{"formula": "Ca3In", "sg": "Fm-3m", "xc": "PBE", "mass per unit volume [g/cm^3]": 2.97, "energy above the lowest-energy combination of other phases [meV per atom]": 88, "cohesive energy (E_coh) [eV per atom]": 2.24, "DOS at EF [per eV per atom]": 0.84}
{"formula": "LaMn3Ni2", "sg": "P6/mmm", "xc": "r2SCAN", "mass per unit volume [g/cm^3]": 7.07, "energy above the lowest-energy combination of other phases [meV per atom]": 44, "cohesive energy (E_coh) [eV per atom]": 3.98, "DOS at EF [per eV per atom]": 0.67}
{"formula": "Sr2Rh3Pb", "sg": "R-3m", "xc": "r2SCAN", "mass per unit volume [g/cm^3]": 9.05, "cohesive energy (E_coh) [eV per atom]": 4.16, "DOS at EF [per eV per atom]": 0.59}
{"formula": "NaTi2O4", "sg": "Pmmn", "xc": "r²SCAN+U", "mass per unit volume [g/cm^3]": 3.45, "energy above the lowest-energy combination of other phases [meV per atom]": 51}
{"formula": "LaPt5As", "sg": "P4/mmm", "xc": "PBE", "mass per unit volume [g/cm^3]": 15.39, "energy above the lowest-energy combination of other phases [meV per atom]": 157, "cohesive energy (E_coh) [eV per atom]": 5.56, "DOS at EF [per eV per atom]": 0.43}
{"formula": "RbAuI2", "sg": "I4/mcm", "xc": "r²SCAN+rVV10", "mass per unit volume [g/cm^3]": 5.54, "energy above the lowest-energy combination of other phases [meV per atom]": 42, "cohesive energy (E_coh) [eV per atom]": 2.75}
{"formula": "BaCu6O8", "sg": "Fm-3m", "xc": "r2SCAN", "mass per unit volume [g/cm^3]": 5.12, "energy above the lowest-energy combination of other phases [meV per atom]": 283, "cohesive energy (E_coh) [eV per atom]": 4.01, "DOS at EF [per eV per atom]": 0.49}
{"formula": "cadmium silicon diarsenide (CdSiAs2)", "sg": "C222", "xc": "r²SCAN+rVV10", "mass per unit volume [g/cm^3]": 5.10, "energy above the lowest-energy combination of other phases [meV per atom]": 29, "cohesive energy (E_coh) [eV per atom]": 3.23, "experimental value": "CdSiAs2 (chalcopyrite, I-42d): density = 5.12 g/cm³ (from lattice constants)"}